Compound & Space group & System & Theory & Remark & Result \\
\hline
Ba3Mg2Cu2As4 & P-3m1 & - & DFT-HSE06 & - & calculated smallest direct gap 1.212 eV; median energy of the optical transitions 4.006 eV \\
CsRb2PO4 & I-42m & - & DFT-HSE06 & - & calculated smallest direct gap 5.075 eV \\
Cd5S4Se & I4/m & -2% axial strain in the [001] direction & DFT-HSE06 & - & calculated smallest direct gap 1.402 eV; median energy of the optical transitions 5.411 eV \\
AgMgInTe3 & Cm & - & DFT-HSE06 & - & calculated smallest direct gap 1.211 eV \\
Rb2KNF6 & Fm-3m & - & DD-r²SCANH & - & calculated smallest direct gap 6.631 eV \\
C7H5F2NO & P21 & - & HSE06+D3(BJ) & - & calculated smallest direct gap 5.073 eV \\
HfZrSeO5 & Pm & -1.5% uniaxial strain along [010] & HSE06+D3 & - & calculated smallest direct gap 1.788 eV; energy relative to the unstrained cell 2.928 meV/atom; uniaxial stress, positive in tension -4.604 GPa \\
CsLuO2 & R-3m & - & DFT (LDA) & - & calculated smallest direct gap 2.445 eV \\
ScGaAl2N4 & C2/m & - & HSE12s & - & calculated smallest direct gap 3.530 eV \\
C6H11F6N2P & P2_1/c & pressurized to 2 GPa & HSE06+D3(BJ) & - & calculated smallest direct gap 6.131 eV \\
C6Br6 & P2_1/c & cell parameters taken from C6I6 & r²SCAN+D4+SOC & - & calculated smallest direct gap 2.929 eV \\
C22H12N2O2S & P-1 & pressurized to 2 GPa & rVV10 & - & calculated smallest direct gap 0.724 eV \\
HfSSe & P6_3mc & +0.75% axial strain in the [1-100] direction & DD-RSH-CAM & - & calculated smallest direct gap 2.292 eV \\
CsLaSeTe & R3m & cell parameters taken from CsLaSTe & HSEsol & - & calculated smallest direct gap 2.646 eV \\
Na2H4ScO4Cl & P4/nmm & on the lattice of Na2H4AlO4Cl & GW (G0W0@r²SCAN) & - & calculated smallest direct gap 7.379 eV \\
Rb4CuAu3O8 & Cm & pressurized to 0.5 GPa & DFT-HSE06 & doubtful: two programs disagree under PBEsol & calculated smallest direct gap 2.460 eV \\